Formula  Case  Method  Remark  Result
a free-standing (010) film of 6 cation layers cut from polar orthorhombic (Pca21) Hf0.5Zr0.5O2  polar axis c, Hf and Zr in alternate planes, bare  r2SCAN+rVV10  not checked against measurements  mean metal–ligand bond distance ⟨d⟩ in metal layer 1 numbered from the surface and averaged over the two faces 2.080 angstrom; mean metal–ligand bond distance ⟨d⟩ in metal layer 2 numbered from the surface and averaged over the two faces 2.137 angstrom; mean metal–ligand bond distance ⟨d⟩ in metal layer 3 numbered from the surface and averaged over the two faces 2.144 angstrom
substrate-free ultrathin film of anatase-type TiO2 (parent space group I41/amd, (001) orientation, 6 cation layers)  (2×2) surface cell of 57 Å², 1 NH3 adsorbed per side  r2SCAN+rVV10  not checked against measurements  mean metal–ligand bond distance ⟨d⟩ in metal layer 1 numbered from the surface and averaged over the two faces 1.866 angstrom; mean metal–ligand bond distance ⟨d⟩ in metal layer 2 numbered from the surface and averaged over the two faces 1.942 angstrom; mean metal–ligand bond distance ⟨d⟩ in metal layer 3 numbered from the surface and averaged over the two faces 1.946 angstrom
Pca2_1 ZrO2 (001) slab in vacuum (4 cation layers)  polar axis: c, in-plane lattice: relaxed, areas: as cut, surfaces: bare, face labels: by as-cut polarization  r2SCAN+rVV10  not checked against measurements; the film left that phase as it relaxed, and what it became depends on the search  bond length averaged over cation layer 1 counting inward from the face toward which the polarization points 2.073 angstrom; bond length averaged over cation layer 2 counting inward from the face toward which the polarization points 2.117 angstrom; bond length averaged over cation layer 3 counting inward from the face toward which the polarization points 2.117 angstrom; bond length averaged over cation layer 4 counting inward from the face toward which the polarization points 2.073 angstrom
free-standing (011) slab of monoclinic (P21/c) HfO2 with 8 cation layers  2×1 surface cell, no adsorbates  r2SCAN+rVV10  not checked against measurements  mean metal–ligand bond distance ⟨d⟩ in metal layer 1 numbered from the surface and averaged over the two faces 2.062 angstrom; mean metal–ligand bond distance ⟨d⟩ in metal layer 2 numbered from the surface and averaged over the two faces 2.120 angstrom; mean metal–ligand bond distance ⟨d⟩ in metal layer 3 numbered from the surface and averaged over the two faces 2.123 angstrom; mean metal–ligand bond distance ⟨d⟩ in metal layer 4 numbered from the surface and averaged over the two faces 2.127 angstrom
free-standing (0001) film of 6 cation layers cut from layered hexagonal (P63/mmc) ZnO  indexed with a = 3.4 Å, b = 3.4 Å, c = 4.4 Å, no adsorbates  r2SCAN+rVV10  not checked against measurements  mean metal–ligand bond distance ⟨d⟩ in metal layer 1 numbered from the surface and averaged over the two faces 2.002 angstrom; mean metal–ligand bond distance ⟨d⟩ in metal layer 2 numbered from the surface and averaged over the two faces 2.027 angstrom; mean metal–ligand bond distance ⟨d⟩ in metal layer 3 numbered from the surface and averaged over the two faces 2.027 angstrom
isolated slab of 6 cation layers cleaved from bulk rutile SnO2 (P42/mnm) along the (101) plane  NH groups replacing surface oxygen one for one, 1 per 27 Å² on each face  r2SCAN+rVV10  not checked against measurements  mean metal–ligand bond distance ⟨d⟩ in metal layer 1 numbered from the surface and averaged over the two faces 2.067 angstrom; mean metal–ligand bond distance ⟨d⟩ in metal layer 2 numbered from the surface and averaged over the two faces 2.060 angstrom; mean metal–ligand bond distance ⟨d⟩ in metal layer 3 numbered from the surface and averaged over the two faces 2.061 angstrom
free-standing (0001) film of 8 cation layers cut from layered hexagonal (P63/mmc) AlN  indexed with a = 3.3 Å, b = 3.3 Å, c = 4.1 Å, no adsorbates  r2SCAN+rVV10  not checked against measurements  mean metal–ligand bond distance ⟨d⟩ in metal layer 1 numbered from the surface and averaged over the two faces 1.922 angstrom; mean metal–ligand bond distance ⟨d⟩ in metal layer 2 numbered from the surface and averaged over the two faces 1.946 angstrom; mean metal–ligand bond distance ⟨d⟩ in metal layer 3 numbered from the surface and averaged over the two faces 1.943 angstrom; mean metal–ligand bond distance ⟨d⟩ in metal layer 4 numbered from the surface and averaged over the two faces 1.943 angstrom
unsupported (001) nanosheet of 8 cation layers taken from the Pbcn polymorph of GeO2 (isostructural with α-PbO2)  indexed with a = 4.3 Å, b = 5.3 Å, c = 4.8 Å, no adsorbates  r2SCAN+rVV10  not checked against measurements  mean metal–ligand bond distance ⟨d⟩ in metal layer 1 numbered from the surface and averaged over the two faces 1.780 angstrom; mean metal–ligand bond distance ⟨d⟩ in metal layer 2 numbered from the surface and averaged over the two faces 1.883 angstrom; mean metal–ligand bond distance ⟨d⟩ in metal layer 3 numbered from the surface and averaged over the two faces 1.889 angstrom; mean metal–ligand bond distance ⟨d⟩ in metal layer 4 numbered from the surface and averaged over the two faces 1.891 angstrom